Zn2SnGeAs4 [#82] / r2SCAN / bulk modulus: 66 GPa
NaZr3N4 [#166] / r²SCAN, from the Fermi surface / mean plasma frequency: 3.15 eV
YFeAl4 [#51] / r2SCAN / density: 4.09 g/cm³ / energy above competing phases: 42 meV/atom / cohesive energy: 4.26 eV/atom / states at Fermi level: 0.38 per eV per atom
Li2ZnGeO4 [Pc] / r2SCAN / lattice thermal conductivity along a at 300 K by the Boltzmann equation in r2SCAN: 15.22 W/(m K) / lattice thermal conductivity along b at 300 K by the Boltzmann equation in r2SCAN: 13.05 W/(m K) / lattice thermal conductivity along c at 300 K by the Boltzmann equation in r2SCAN: 13.18 W/(m K) / free path beyond which half of the heat is carried at 300 K by the Boltzmann equation in r2SCAN: 110.7 nm / mean lattice thermal conductivity with one isotope of each element at 300 K by the Boltzmann equation in r2SCAN: 14.03 W/(m K) / share of the heat-carrying phonons' scattering that is by four-phonon collisions at 300 K by the Boltzmann equation in r2SCAN: 4.2 %
MgCdSn2As4 [#82] / r²SCAN+rVV10 / lattice thermal conductivity in its best direction at 300 K by the Boltzmann equation in r2SCAN: 7.99 W/(m K)
GaAlO3 [#155] / r2SCAN / magnetic moment: 0.00 μB/atom
TiNb3O6 [#148] / strained cells' levels (r²SCAN, without spin-orbit coupling) / holes' deformation potential: 1.7 eV
Tm2Te5 [#63] / r²SCAN+rVV10 / formation energy: -1.12 eV/atom